Computed values

Q: What does r2SCAN+U give for hexagonal TaTiO3 (space group P-62m)?
A: The volume is 24.6 Å³/atom.

Task: estimate the r²SCAN result for the (10-10) surface of wurtzite AlAs (space group P63mc).
Answer: ionization potential 5.59 eV
Measurements on AlAs (F-43m) find an ionisation energy of 6 eV.

Task: estimate the r²SCAN result for triclinic MoB2O6 (space group P1).
Answer: volume 12.8 Å³/atom

Q: What does r²SCAN give for the (100) surface of PtCrO4 (space group I41md)?
A: The surface energy is 1.34 J/m2.